Calculated properties

crystal & space group & case & expt. & theory & remark & result \\
\hline
ZnSnS2 & #166 & on the lattice of ZnGeS2 & - & WC & doubtful & DOS near EF (about ±0.2 eV) 0.107 states/eV per atom \\
GaInSb2 & P3m1 & -2% biaxial strain in the (0001) plane & - & GGA-PBE & - & DOS near EF (about ±0.2 eV) 0.022 states/eV per atom \\
LaCu2Si2 & #139 & +3% uniaxial strain along [110] & - & GGA-PBE & - & DOS near EF (about ±0.2 eV) 0.297 states/eV per atom \\
A7 Sb & - & - & - & PBE+D3 & doubtful & DOS near EF (about ±0.2 eV) 0.067 states/eV per atom \\
HfNi2Si2 & I4/mmm & -0.8% biaxial strain in the (001) plane & - & GGA-PBEsol & - & DOS near EF (about ±0.2 eV) 0.556 states/eV per atom \\
PbGeSe3 & #156 & +1.5% biaxial strain in the (0001) plane & - & rVV10 & - & DOS near EF (about ±0.2 eV) 0.470 states/eV per atom; strain energy per atom 1.808 meV/atom; average in-plane stress (tensile positive) 0.762 GPa \\
Sn2SiC & #25 & on the lattice of Ge2SiC & - & r²SCAN & - & DOS near EF (about ±0.2 eV) 0.204 states/eV per atom; mean carrier speed at the Fermi energy 9.682 10⁵ m/s \\
Ag5NiSn2 & #25 & +0.8% uniaxial strain along [001] & - & LDA & - & DOS near EF (about ±0.2 eV) 0.330 states/eV per atom; strain energy per atom 0.344 meV/atom; longitudinal stress in uniaxial tension (+) or compression (−) 0.711 GPa \\
Hf2Ta3C5 & #166 & -1% uniaxial strain along [1-100] & - & PW91 & - & DOS near EF (about ±0.2 eV) 0.253 states/eV per atom \\
RbW2O6 & Fm-3m & - & - & r²SCAN & - & DOS near EF (about ±0.2 eV) 0.146 states/eV per atom \\
TiZr2NbSi4 & #47 & - & - & GGA-PBEsol & - & DOS near EF (about ±0.2 eV) 0.501 states/eV per atom \\
B2 NiMn & Pm-3m & - & - & LDA & - & DOS near EF (about ±0.2 eV) 0.727 states/eV per atom; mean carrier speed at the Fermi energy 3.727 10⁵ m/s; spin polarisation near the Fermi level -64.88 %; largest local spin magnetic moment μ_spin 3.574 μ_B \\
SnZn3Te4 & P4/mmm & at 2 GPa & - & r²SCAN & - & DOS near EF (about ±0.2 eV) 0.257 states/eV per atom \\
NiAg2 & Immm & on the lattice of NiCu2 & - & GGA-PBEsol & - & DOS near EF (about ±0.2 eV) 0.378 states/eV per atom; mean carrier speed at the Fermi energy 7.115 10⁵ m/s \\
GeSi3C4 & Cm & +2% biaxial strain in the (001) plane, other dimensions held & - & GFN1-xTB (tight binding) & - & DOS near EF (about ±0.2 eV) 0.174 states/eV per atom; strain energy per atom 10.04 meV/atom; average in-plane stress (tensile positive) 6.543 GPa \\
Ca2TiRuO6 & #123 & - & - & r²SCAN+rVV10 & - & DOS near EF (about ±0.2 eV) 0.120 states/eV per atom \\
NbVC & #156 & +4.5% biaxial strain in the (11-20) plane, other dimensions held & - & vdW-DF-cx & - & DOS near EF (about ±0.2 eV) 0.557 states/eV per atom; strain energy per atom 76.34 meV/atom; average in-plane stress (tensile positive) 19.62 GPa \\
LaB6 & Pm-3m & - & - & PBEsol+D3(BJ) & - & DOS near EF (about ±0.2 eV) 0.123 states/eV per atom \\
NbCoAl2 & #123 & - & - & WC & - & DOS near EF (about ±0.2 eV) 0.770 states/eV per atom; mean carrier speed at the Fermi energy 3.505 10⁵ m/s \\
GaSb & #119 & -2.25% uniaxial strain along [110], other dimensions held & - & LDA & - & DOS near EF (about ±0.2 eV) 0.375 states/eV per atom; mean carrier speed at the Fermi energy 12.34 10⁵ m/s; longitudinal stress in uniaxial tension (+) or compression (−) -3.251 GPa \\
PtCu6 & #166 & at 10 GPa & - & r²SCAN & - & DOS near EF (about ±0.2 eV) 0.301 states/eV per atom \\
CoCuSn2 & P-3m1 & - & - & GGA-PBEsol & - & DOS near EF (about ±0.2 eV) 0.623 states/eV per atom; mean carrier speed at the Fermi energy 5.539 10⁵ m/s \\
CrFeSeTe & #156 & - & - & GGA-PBE & doubtful & DOS near EF (about ±0.2 eV) 0.501 states/eV per atom; spin polarisation near the Fermi level 81.22 % \\
Pt2AuAg & #12 & +2.25% shear strain between [100] and [010] & - & GGA-PBEsol & - & DOS near EF (about ±0.2 eV) 0.491 states/eV per atom; strain energy per atom 0.791 meV/atom; shear stress 0.734 GPa \\
Nb5S4 & #87 & - & - & GFN1-xTB (tight binding) & - & DOS near EF (about ±0.2 eV) 1.138 states/eV per atom; VRH shear modulus G 31.58 GPa; isotropic Young's modulus in the Voigt–Reuss–Hill (VRH) scheme 81.20 GPa; elastic stiffness constant C11 95.12 GPa; elastic stiffness constant C12 43.30 GPa; elastic stiffness constant C13 45.30 GPa \\
NbSe2 & - & isolated sheet & - & r²SCAN & - & DOS near EF (about ±0.2 eV) 0.897 states/eV per atom \\
TiTaC2 & #166 & on the lattice of ZrTaC2 & - & LAK & - & DOS near EF (about ±0.2 eV) 0.321 states/eV per atom; mean carrier speed at the Fermi energy 6.619 10⁵ m/s \\
PbSi7 & #6 & on the lattice of GeSi7 & - & LDA & - & DOS near EF (about ±0.2 eV) 0.096 states/eV per atom \\
TiNb2CN2 & #44 & +0.75% uniaxial strain along [001] & - & GGA-PBE & - & DOS near EF (about ±0.2 eV) 0.345 states/eV per atom \\
CoSnF6 & #225 & - & - & GGA-PBEsol & doubtful: the run may have ended in a false, metastable or unconverged electronic or spin state & DOS near EF (about ±0.2 eV) 1.028 states/eV per atom \\
IrCo2RuSi4 & #6 & - & - & GGA-PBEsol & - & DOS near EF (about ±0.2 eV) 0.370 states/eV per atom \\
Au & - & - & shear modulus = 27 GPa (fcc), Young's modulus = 74.5 GPa (polycrystal, cast), C11 = 186 GPa (single crystal, 298 K, adiabatic), C12 = 162 GPa (cubic, single crystal, 298 K, adiabatic) & GGA-PBE & - & DOS near EF (about ±0.2 eV) 0.284 states/eV per atom; mean carrier speed at the Fermi energy 13.70 10⁵ m/s; VRH shear modulus G 21.36 GPa; isotropic Young's modulus in the Voigt–Reuss–Hill (VRH) scheme 60.76 GPa; elastic stiffness constant C11 142.5 GPa; elastic stiffness constant C12 124.0 GPa \\